Simulation summary

formula  method  remark  ΔE_rxn (species adsorbed separately) [eV]
the reaction CH3NH* → CH3* + NH* on Si-terminated hexagonal MoSi2(10-11)  rev-vdW-DF2  not checked against measurements  -0.33
on-surface decomposition Co(CH3C(O)CHC(CH2)O)* → Co* + CH3C(O)CHC(CH2)O* over Co/Si-terminated CoSi(100)  rev-vdW-DF2  this method puts whole depositions too far uphill  0.41
elementary step AlClI3* → AlClI2* + I* at the Al/Ir-terminated (110) surface of IrAl  r²SCAN+rVV10//rev-vdW-DF2  this method puts whole depositions too far uphill; a bond is so stretched that an adsorbate may be little more than its pieces  -0.56
splitting of adsorbed Ta(NH3)I3 into adsorbed Ta(NH2)I3 and one hydrogen adatom on the nitrogen-terminated (10-11) plane of epsilon-phase TaN  r²SCAN+rVV10//rev-vdW-DF2  this method puts whole depositions too far uphill  -1.25
elementary step SiF3N(CH3)2* → SiF2N(CH3)2* + F* at the Ni/Si-terminated (111) surface of NiSi  r²SCAN+rVV10//rev-vdW-DF2  not checked against measurements  -1.38
reaction RhCp(CO)* → Rh(CO)* + (Cp)* on Rh(111)  rev-vdW-DF2  this method puts whole depositions too far uphill  -0.08
reaction Ru(C6H6)* + O* → Ru* + cyclo[CH(O)CHCHCHCHCH]* on Ru(10-11)  optB88-vdW//rev-vdW-DF2  this method puts whole depositions too far uphill  0.69
the reaction CH2N* → HCN* + H* on Al-terminated θ-CuAl2(001)  optB88-vdW//rev-vdW-DF2  not checked against measurements; the surface itself rearranges  0.76